DFT results

r²SCAN run on Cu2SnSSe2 (Cmc2_1) finished: computed band gap = 0.00 eV
HSEsol run on ZrNiGe (P4/nmm), (001) surface, 12.8 Å film finished: work function = 3.19 eV
HSE run on Cs2CdTe2 (Ibam) finished: computed band gap = 2.73 eV
HSE run on Nb8Sn3AuC4 (Imm2) finished: computed band gap = 0.00 eV